DFT results

Sb4B2O9 [#4] was studied in HSE06 hybrid DFT, where its atomic volume equals 23.5 Å³/atom.
Within r2SCAN meta-GGA, the dimolybdenum boride (112) surface [#87] is found to have a work function Φ of 3.91 eV.
Bi4MgS7 [P-3m1] was studied in r²SCAN+rVV10, where its density equals 6.06 g/cm^3, its ΔE vs. competing phases equals 44 meV per atom and its cohesive energy equals 3.41 eV per atom.
Within DD-r²SCANH with spin-orbit coupling, CaBi2O4 [C2/m] is found to have a calculated bandgap of 3.48 eV.
HgGe2Si20P6H6 [R-3] was studied in r2SCAN meta-GGA, where its magnetization M equals 0.00 Bohr magnetons per atom.
Within r2SCAN meta-GGA, Li2O2 [P21/c] is found to have a density of 2.16 g/cm^3 and a cohesive energy of 3.70 eV per atom. As measured, Li2O2 (hexagonal, P63/mmc) has a density of 2.31 g/cm³ (298 K).
Within r²SCAN+U, GaMn2Na5F12 [#2] is found to have a maximum magnetic moment on an individual atom of 4.17 μ_B, a magnetization of 0.00 T and a lowest energy among non-FM spin configurations, referenced to FM of -6 meV per magnetic atom.
the InIr4Sc3 (110) surface [#229] was studied in r2SCAN meta-GGA, where its γ_surf equals 1.88 J/m2.
AlGaSb2 [#115] (temperature: 300) was studied in Boltzmann equation in r²SCAN+rVV10, where its r²SCAN+rVV10 κ_l,avg at room temperature equals 41.7 W/m-K, its smallest principal value of the lattice thermal conductivity tensor at room temperature from the Boltzmann transport equation with r²SCAN equals 38.78 W/m-K, its ratio of κ_L in the most conductive direction to that in the least conductive at room temperature (Boltzmann transport, r²SCAN) equals 1.11, its average relative linewidth ⟨Γ/ω⟩ at room temperature from the r2SCAN phonon Boltzmann equation equals 0.42 % and its proportion of κ_L due to wave-like phonon tunnelling at room temperature (Boltzmann equation, r2SCAN) equals 0.08 %.
YLaN2 [#166] was studied in HSE06 hybrid DFT, where its calculated smallest direct band-gap energy E_g,dir equals 1.10 eV, its density equals 6.46 g/cm^3 and its ΔE vs. competing phases equals 51 meV per atom.
double perovskite barium magnesium tungstate (gap: HSE06, wavelength: 193, period: 100, width: 30, height: 150) was studied in r²SCAN with the gap of HSE06, with independent particles, where its n_film(193 nm) equals 1.83 and its Im(ñ) of the film at 193 nm equals 1.38.
Within r2SCAN meta-GGA, the (13-1) surface of TaW2GeSi5 [C2] is found to have a γ_surf of 1.88 J/m2.
Al9ScN10 [#156] was studied in r2SCAN meta-GGA, where its density equals 3.35 g/cm^3, its ΔE vs. competing phases equals 56 meV per atom and its cohesive energy equals 5.84 eV per atom.
BiSbTe4 [#156] was studied in r2SCAN meta-GGA, where its atomic volume equals 35.1 Å³/atom.
the W3Mg2O8 (10-10) surface [#186] was studied in r2SCAN meta-GGA, where its work function Φ equals 4.66 eV.
Within r2SCAN meta-GGA, Al3Ga6Cu4Ni2 [#123] is found to have a magnetization M of 0.00 Bohr magnetons per atom.